First-principles data

* amorphous SiO2 surface at a coverage of 4.1 Si-CH3 groups per nm², O atom (in a molecule with no bond to the surface; bonded to C and Si; one of 3 alike) of intact adsorbed SiPh(OMe)3, areal coverage of 0.69 per square nanometer: r2SCAN ΔSCF on r2SCAN+rVV10 geometries (remark: its lab check passed, but had no case like this; one small patch, and a learned potential made the glass) O 1s binding energy (referenced to the vacuum level of the adsorbate-free surface, calibrated to one measured line) 537.02 eV, O 1s core-level shift with respect to the substrate line -0.32 eV, initial-state contribution to the O 1s core-level shift relative to the substrate peak -0.46 eV, relaxation contribution to the O 1s chemical shift with respect to the substrate peak 0.14 eV
* OH-terminated m-HfO2(-111) (terminal OH: 2.3 nm⁻², bridging OH: 2.3 nm⁻²), O atom (in C8H21HfN2O; bonded to H and Hf, and to Hf of the surface; donating an H bond to O) of the adsorbed product of the step O-Hf(NEt2)3* + H2O → O-Hf(NEt2)2(OH)* + HNEt2 (earlier: Hf(NEt2)4 binds at O-H and loses NEt2 as HNEt2), areal coverage of 0.76 per square nanometer: r2SCAN ΔSCF on r2SCAN+rVV10 geometries (remark: its lab check passed, but had no case like this; the product may have lower forms) O 1s binding energy (referenced to the vacuum level of the adsorbate-free surface, calibrated to one measured line) 536.70 eV, O 1s core-level shift with respect to the substrate line 1.50 eV, initial-state contribution to the O 1s core-level shift relative to the substrate peak 0.52 eV, relaxation contribution to the O 1s chemical shift with respect to the substrate peak 0.98 eV